Calculated properties

| formula | symmetry | theory | E_f [eV atom⁻¹] |
|---|---|---|---|
| Zn2CrTa2O8 | P-1 | r2SCAN+U | -2.54 |
| Pd13Pt3 | Amm2 | DFT (r2SCAN) | -0.02 |